Calculated properties

crystal; case; functional; remark; result; expt.
rhombohedral Y2C(0001)/rhombohedral AlF3(0001) interface; -; r2SCAN+rVV10 with HSE06 band edges; this method failed a lab check: a barrier's change between two metals on one substrate; "Schottky barrier to the conduction band 1.76 eV; Schottky barrier to the valence band 8.99 eV"; -
interface between Cr and InP(110); -; r²SCAN; -; interfacial energy per unit area (γ_int) 1.00 J m⁻²; -
S substituting for Ge or Si at the NiSi0.5Ge0.5(10-1)/Si0.5Ge0.5(111) interface; 1.88×10¹⁴ cm⁻²; r²SCAN; "another sort of site lies lower; an idealized interface; this method failed its lab check"; "E(Si site, 1st atomic layer of NiSi0.5Ge0.5) − E(main interface site) 0.70 eV; energy at the Ge site in bulk NiSi0.5Ge0.5 relative to the main interface site 1.77 eV"; -
GaAs0.3125Sb0.6875/GaSb on GaP0.125Sb0.875(001); -; HSE06 with spin–orbit coupling; -; "Ec(GaSb) - Ec(GaAs0.3125Sb0.6875) 0.332 eV; Ev(GaAs0.3125Sb0.6875) - Ev(GaSb) -0.154 eV; calculated energy gap of GaAs0.3125Sb0.6875 0.484 eV; calculated energy gap of GaSb 0.661 eV"; -
In0.6875Ga0.3125As0.4375Sb0.5625–In0.1875Al0.3125Ga0.5Sb heterointerface, strained to AlAs0.125Sb0.875 (001); -; HSE06 with spin–orbit coupling; -; "Ec(In0.1875Al0.3125Ga0.5Sb) - Ec(In0.6875Ga0.3125As0.4375Sb0.5625) 0.861 eV; Ev(In0.6875Ga0.3125As0.4375Sb0.5625) - Ev(In0.1875Al0.3125Ga0.5Sb) -0.081 eV; calculated energy gap of In0.6875Ga0.3125As0.4375Sb0.5625 0.133 eV; calculated energy gap of In0.1875Al0.3125Ga0.5Sb 0.914 eV"; -
PdSe2/TiNBr van der Waals heterostructure; -; HSE06 with r2SCAN's spin-orbit shift; unreliable, as it has next to no gap; "calculated energy gap of TiNBr 1.597 eV; calculated energy gap of PdSe2 2.252 eV"; -
cubic BaTe(100)/monoclinic ZnSiO3(110) junction; -; r2SCAN+rVV10; -; "work per unit area to separate the interface into two free surfaces 0.82 J m⁻²; shortest interfacial contact distance 2.46 Å; interfacial dipole shift -1.97 eV"; -
D019 Ti3Al(20-21)/tetragonal AlInAs2(100) [zincblende (110)] junction; -; r2SCAN+rVV10; this method failed a lab check: work of separation; work per unit area to separate the interface into two free surfaces 2.28 J m⁻²; -
P4/nmm AgLaOS(102) on Pn-3m Ag2O(110); -; r2SCAN+rVV10 with HSE06 band edges; -; "Ev(AgLaOS) - Ev(Ag2O) 0.01 eV; Ec(AgLaOS) - Ec(Ag2O) 1.37 eV"; -
Fe(110)/YOF(0001) interface; -; r2SCAN+rVV10 with HSE06 band edges; -; Schottky barrier to the conduction band 2.92 eV; -
CuAu(101) on TaN-ended Ta2N(−12−11) (ε-Fe2N structure); -; r2SCAN+rVV10; -; "reversible work per unit area to separate the interface into two free surfaces 3.10 J m⁻²; Wad (capped at 2γ_metal) 2.81 J m⁻²; contact angle θ 0 degrees; interface spacing 2.21 Å"; -
TaNi2 on AlGaN2(0001); -; r2SCAN with HSE06 band edges; this method failed its lab check; "Schottky barrier to the conduction band 1.13 eV; Schottky barrier to the valence band 3.06 eV"; -
Zn0.875Mg0.125O–Zn0.6875Mg0.3125O heterointerface, strained to GaN (0001); -; HSE06 with spin–orbit coupling; -; "Ec(Mg0.3125Zn0.6875O) - Ec(Mg0.125Zn0.875O) 0.251 eV; calculated energy gap of Zn0.875Mg0.125O 2.728 eV; calculated energy gap of Zn0.6875Mg0.3125O 3.141 eV"; -
orthorhombic Sr2Si(100)/zircon-type ThSiO4(110) junction; -; r2SCAN+rVV10; -; "work per unit area to separate the interface into two free surfaces 0.89 J m⁻²; shortest interfacial contact distance 2.39 Å; interfacial dipole shift -0.97 eV"; -
largely disordered Pb3Cd/a-ZrO2 interface, with 2 O/nm² at the interface; -; r²SCAN; "a learned potential made the glass; this method failed its lab check"; effective metal work function 4.617 eV; -
tetragonal Co2B(101)/orthorhombic MoP2(010) junction; -; r2SCAN+rVV10; -; "work per unit area to separate the interface into two free surfaces 2.97 J m⁻²; shortest interfacial contact distance 2.04 Å; contact potential difference Φ(Co2B) − Φ(MoP2) -0.41 eV"; -
Al0.0625Ga0.9375As0.3125P0.6875–In0.1875Al0.3125Ga0.5As heterointerface, strained to GaAs0.8125P0.1875 (001); -; HSE06 with spin–orbit coupling; -; "Ec(In0.1875Al0.3125Ga0.5As) - Ec(Al0.0625Ga0.9375As0.3125P0.6875) -0.028 eV; Ev(Al0.0625Ga0.9375As0.3125P0.6875) - Ev(In0.1875Al0.3125Ga0.5As) -0.192 eV; calculated energy gap of Al0.0625Ga0.9375As0.3125P0.6875 1.797 eV; calculated energy gap of In0.1875Al0.3125Ga0.5As 1.577 eV"; -
amorphous Sn0.6Zr0.4O2 on GaP; -; r²SCAN; "a learned potential made the glass; this method failed its lab check"; "density ρ of the insulating film 5.544 g/cm³; ion-clamped dielectric constant of the insulator 3.980"; -
orthorhombic CrSBr(001)/orthorhombic PbO(100) junction; -; r2SCAN+rVV10; -; "work per unit area to separate the interface into two free surfaces 0.21 J m⁻²; shortest interfacial contact distance 3.67 Å; interfacial dipole shift 0.66 eV"; -
interface between Ru and Si(110); -; r2SCAN with HSE06 band edges; -; "Schottky barrier to the conduction band 0.52 eV; Schottky barrier to the valence band 0.60 eV"; Ru on Si: Schottky barrier for electrons 0.76 eV (300 K, n-type)
orthorhombic AlGaN2(100) [wurtzite (11-20)]/monoclinic Ta2O5(100) junction; -; r2SCAN+rVV10; -; "work per unit area to separate the interface into two free surfaces 2.74 J m⁻²; shortest interfacial contact distance 1.81 Å; interfacial dipole shift -1.21 eV"; -
Td-TaIrTe4(001)/tetragonal CuInSe2(101) junction; -; r2SCAN+rVV10; this method failed a lab check: work of separation; work per unit area to separate the interface into two free surfaces 0.27 J m⁻²; -
largely disordered La/a-Al2O3 interface, with 2 O/nm² at the interface; -; r²SCAN; "a learned potential made the glass; this method failed its lab check"; effective metal work function 3.335 eV; -
Pnma GeSe(001) on P-3m1 Ge2Sb2Te5(0001); -; r2SCAN+rVV10; -; "work per unit area to separate the interface into two free surfaces 0.26 J m⁻²; shortest interfacial contact distance 3.23 Å; interfacial dipole shift 0.11 eV"; -
interface between Ba and α-Ga2O3(0001); -; r2SCAN with HSE06 band edges; this method failed its lab check; "Schottky barrier to the conduction band -0.29 eV; Schottky barrier to the valence band 4.92 eV"; -
cubic BaMoO3(100)/hexagonal WN(10-12) junction; -; r2SCAN+rVV10; -; "work per unit area to separate the interface into two free surfaces 3.86 J m⁻²; shortest interfacial contact distance 1.96 Å; contact potential difference Φ(BaMoO3) − Φ(WN) -1.14 eV"; -
hexagonal Hf(10-11)/cubic CdSe(110) junction; -; r2SCAN+rVV10; this method failed a lab check: work of separation; work per unit area to separate the interface into two free surfaces 2.26 J m⁻²; -
orthorhombic Pd3B(010)/rhombohedral Bi3Se4(0001) junction; -; r2SCAN+rVV10; -; "work per unit area to separate the interface into two free surfaces 1.74 J m⁻²; shortest interfacial contact distance 2.51 Å; contact potential difference Φ(Pd3B) − Φ(Bi3Se4) -0.29 eV"; -
B3 AlSb(110) with a cubic InP(110) overlayer; -; HSE06; -; Ev(InP) - Ev(AlSb) -0.78 eV; -
Hg0.3125Zn0.1875Mg0.5S0.4375Se0.3125Te0.25–InP heterointerface, strained to InP (110); -; HSE06 with spin–orbit coupling; this method failed a lab check: barrier for electrons; Ec(InP) - Ec(Hg0.3125Zn0.1875Mg0.5S0.4375Se0.3125Te0.25) -0.011 eV; -
CuZn(110)/BaO-terminated BaSnO3(001) interface; -; r2SCAN+rVV10; this method failed a lab check: a work of adhesion's change between two substrates; "reversible work per unit area to separate the interface into two free surfaces 0.75 J m⁻²; Wad (capped at 2γ_metal) 0.75 J m⁻²; contact angle θ 122 degrees"; -
β-Ta2N(0001)/tetragonal CaHCl(001) interface; -; r2SCAN+rVV10 with HSE06 band edges; this method failed a lab check: a barrier's change between two metals on one substrate; "Schottky barrier to the conduction band 1.54 eV; Schottky barrier to the valence band 3.38 eV"; -